Calculated properties

[the study of a defect (r2SCAN, against HSE06's band edges)] pyrochlore scandium disilicate (space group Fd-3m, cubic), phosphorus interstitial: defect's formation energy in mid-gap, under the growth that favours it = 6.29 eV, interstitial's formation energy in mid-gap, from its element = 6.29 eV
[r2SCAN+D4] NbS3-HP (space group P21/m): density = 4.13 g/cm³, energy above competing phases = -30 meV/atom, states at Fermi level = 0.11 per eV per atom; vs observed: NbS3 (distorted ZrSe3 type, P-1): density = 4.143 g/cm³